Calculated properties

crystal & space group & system & method & remark & result \\
\hline
hexagonal Ga4Se3S & P63mc & carriers: electrons & HSE06 with spin-orbit coupling where it matters, at 300 K & - & density-of-states mass of the electrons in HSE06 1.22 mₑ \\
chalcopyrite AgInS2 & - & - & HSE06 with spin-orbit coupling where it matters, at 300 K & - & density-of-states mass of the electrons in HSE06 0.17 mₑ \\
MgMo2O4 & Fd-3m & - & HSE06 with spin-orbit coupling where it matters, at 300 K & without spin-orbit coupling & density-of-states mass of the electrons in HSE06 4.02 mₑ \\
AgCuZnGeTe4 & I-4 & carriers: electrons & HSE06 with spin-orbit coupling where it matters, at 300 K & - & density-of-states mass of the electrons in HSE06 0.45 mₑ \\
In3SbS6 & P21/m & - & HSE06 with spin-orbit coupling where it matters, at 300 K & - & density-of-states mass of the electrons in HSE06 0.51 mₑ \\
triclinic ZnAuGaS3 & P1 & - & HSE06 with spin-orbit coupling where it matters, at 300 K & - & density-of-states mass of the electrons in HSE06 0.29 mₑ \\
smirnite (Bi2O2(TeO3)) & - & - & HSE06 with spin-orbit coupling where it matters, at 300 K & - & density-of-states mass of the electrons in HSE06 1.09 mₑ \\
tetragonal MgBeSn2As4 & I-4 & - & HSE06 with spin-orbit coupling where it matters, at 300 K & - & density-of-states mass of the electrons in HSE06 0.29 mₑ \\
cubic Hf3N4 & I-43d & - & HSE06 with spin-orbit coupling where it matters, at 300 K & - & density-of-states mass of the electrons in HSE06 0.63 mₑ \\
tetragonal Ga4GeSb2Se & I-42m & - & HSE06 with spin-orbit coupling where it matters, at 300 K & - & density-of-states mass of the electrons in HSE06 0.11 mₑ \\
orthorhombic Ba2Ta2O7 & Cmcm & - & HSE06 with spin-orbit coupling where it matters, at 300 K & - & density-of-states mass of the electrons in HSE06 1.70 mₑ \\
2H-WTe2 & - & - & hybrid DFT (HSE06) & - & density-of-states mass of the electrons in HSE06 1.53 mₑ; complexity factor of the electrons in HSE06 6.2; electron mass in HSE06, in the lightest direction 0.42 mₑ; electron mass in HSE06, in the heaviest direction 0.54 mₑ; least vertical distance from the electrons' band to the next, near its edge, in HSE06 0.02 eV; assured complexity factor of the electrons in HSE06 5.9 \\